With GGA-PBEsol, we obtain for Al2PSb (P-4m2) an incompressibility of 67 GPa.